Computed values

PBE0 predicts that In6AsP2Sb3 (space group P31m) (remark: doubtful: it includes the strain energy of another functional's geometry) has an energy of mixing from In2PSb and In2AsSb in the P3m1 structure of -1.047 meV/atom.